Computed values

- Zr3CoSi2 (Pnma): GAM calculated band-gap energy 0.00 eV
- zirconium tin sulfide ZrSnS<sub>4</sub> (#12), two-dimensional crystal, 2 monolayers: LDA VBM depth below vacuum 6.84 eV
- Fe2Ni5 (C2/c): EAM (force field) volume 11.2 A^3/atom
- Zr<sub>3</sub>Au intermetallic (#123): r2SCAN (remark: doubtful) ⟨v<sub>F</sub>⟩ 2.912 10⁵ m/s
- YPd<sub>2</sub>Zn<sub>4</sub> intermetallic (#136), (100) face, t<sub>film</sub> = 11.0 Å: TASK electron work function 3.71 eV
- W<sub>3</sub>SnS<sub>7</sub>Se (#156), arsenic-for-sulfur substitution (site 7 of 7), on 1 of 21 sublattice sites: rVV10 density of electronic states g(E) within roughly 0.4 eV on either side of the Fermi level 0.193 states/eV per atom
- Sb<sub>4</sub>S<sub>3</sub>SeTe<sub>2</sub> (#160), iodine-for-sulfur substitution (site 2 of 3), I doping level: 8.33%: r2SCAN+D3(BJ) calculated largest E<sub>g</sub> near the Fermi energy 0.568 eV, calculated energy gap between occupied and unoccupied states 0.000 eV
- Fe<sub>4</sub>Pt<sub>2</sub>Pd<sub>5</sub>Ni<sub>5</sub> intermetallic (#8), lithium-for-nickel substitution (site 3 of 3), Li doping level: 20%: HSE12s density of electronic states g(E) within roughly 0.4 eV on either side of the Fermi level 0.253 states/eV per atom, spin polarisation in the vicinity of the Fermi level -21.06 %, net magnetic moment of the simulation cell (spin only) 19.45 μB, max. atomic spin moment m<sub>s</sub> 3.667 μB
- LaCu<sub>2</sub>Ga<sub>3</sub> intermetallic (#191), lead-for-gallium substitution, on 1 of 18 sublattice sites: PBEsol density of electronic states g(E) within roughly 0.4 eV on either side of the Fermi level 0.340 states/eV per atom
- AuCu<sub>8</sub> intermetallic (#139), (100) face, t<sub>film</sub> = 11.6 Å: PBEsol specific surface energy 1.80 J/m2
- Sc<sub>4</sub>VRu<sub>5</sub> intermetallic (#123): PBEsol density of electronic states g(E) within roughly 0.4 eV on either side of the Fermi level 0.704 states/eV per atom
- Zr2NiCu (P21/m), (100) surface, 9.9 Å film: HSE06 density of electronic states g(E) within roughly 0.2 eV on either side of the Fermi level 0.651 states/eV per atom
- Ca<sub>4</sub>Cu<sub>2</sub>S<sub>3</sub>O<sub>3</sub> (#5): SOGGA (remark: doubtful: it includes the strain energy of another functional's geometry) formation energy referenced to the Immm phases of Ca<sub>2</sub>CuO<sub>3</sub> and Ca<sub>2</sub>CuS<sub>3</sub> 87.29 meV/atom
- MgSiO<sub>3</sub> ilmenite, tungsten-for-silicon substitution, on 1 of 8 sublattice sites: r2SCAN (remark: doubtful: differences from other cells or methods may come from unequal k-meshes, smearings or other settings) max. atomic spin moment m<sub>s</sub> 1.053 μB
- potassium gold selenide KAuSe (#63), (010) face, t<sub>film</sub> = 8.1 Å: optPBE-vdW VBM depth below vacuum 4.60 eV
- NiAu4Cu5 (P4/mmm), (110) surface, 8.2 Å film: HSE06 (remark: doubtful) density of electronic states g(E) within roughly 0.2 eV on either side of the Fermi level 0.236 states/eV per atom
- Cd5ZnSe6 (P3m1), neutral Se vacancy (site 1 of 6), 36-atom cell, from the pure elements: HSE06 (remark: doubtful: it includes the strain energy of another functional's geometry) defect formation enthalpy ΔH<sub>f</sub> 3.08 eV
- CrAl<sub>2</sub> intermetallic (#63), tin-for-aluminum substitution (next to 8 Al and 6 Cr), on 1 of 32 sublattice sites: r2SCAN density of electronic states g(E) within roughly 0.4 eV on either side of the Fermi level 0.336 states/eV per atom, spin polarisation in the vicinity of the Fermi level -2.25 %, net magnetic moment of the simulation cell (spin only) 0.402 μB, max. atomic spin moment m<sub>s</sub> 2.417 μB
- gallium aluminum nitride Ga<sub>6</sub>AlN<sub>7</sub> (#8), neutral nitrogen vacancy (site 3 of 7), 28-atom simulation cell: HSE06 calculated energy gap between occupied and unoccupied states 0.000 eV
- Rh4Pt5Zn (P4/mmm), (110) surface, 3.9 Å film: r2SCAN+SOC density of electronic states g(E) within roughly 0.2 eV on either side of the Fermi level 1.566 states/eV per atom
- HfVGa intermetallic (#129): PBEsol min. optical phonon freq. at Γ (imag. as negative) 92.95 cm-1
- Sr<sub>2</sub>Cu intermetallic (#140): mBEEF density of electronic states g(E) within roughly 0.2 eV on either side of the Fermi level 0.773 states/eV per atom
- lithium silver bismuth selenide LiAgBi<sub>2</sub>Se<sub>4</sub> (#10), neutral bismuth vacancy (site 2 of 2), pure-element reservoirs, 32-atom supercell: PBEsol defect formation enthalpy ΔH<sub>f</sub> 2.37 eV
- NiCu<sub>2</sub> intermetallic (#164), (10-11) face, t<sub>film</sub> = 10.2 Å: HSE12s (remark: doubtful: the run may have ended in a false, metastable or unconverged electronic or spin state) electron work function 4.55 eV
- yttrium scandium indium nitride YScInN<sub>3</sub> (#129): HSE06 calculated lowest direct bandgap 1.650 eV
- lithium zirconium oxide Li<sub>2</sub>ZrO<sub>3</sub> (#65), (010) face, t<sub>film</sub> = 9.5 Å: HSE06 VBM depth below vacuum 7.02 eV
- ZrTiFe<sub>2</sub> intermetallic (#123), neutral zirconium vacancy, 32-atom simulation cell: HISS (remark: doubtful: the average over energy may be far from the value at the Fermi level itself, and can even change the other way) density of electronic states g(E) within roughly 0.4 eV on either side of the Fermi level 0.259 states/eV per atom
- RhPt<sub>2</sub>Cu<sub>2</sub>Ni<sub>3</sub> intermetallic (#12): MACE-MPA-0 (machine-learned potential) volume 12.9 A^3/atom
- SrPtAu<sub>11</sub> intermetallic (#2), nickel-for-gold substitution (next to 11 Au, 1 Pt and 1 Sr), on 1 of 22 sublattice sites: PBEsol substitutional energy 0.71 eV
- CrCo<sub>2</sub> intermetallic (#63), (001) face, t<sub>film</sub> = 7.8 Å: PBEsol (remark: doubtful) specific surface energy 3.12 J/m2
- Cu9Al2Ge (P4/mmm), In substituting for Ge, 1 in 4: r2SCAN density of electronic states g(E) within roughly 0.4 eV on either side of the Fermi level 0.279 states/eV per atom
- Ge<sub>2</sub>STe (#26), two-dimensional crystal, 4 monolayers: HISS calculated lowest direct bandgap 0.907 eV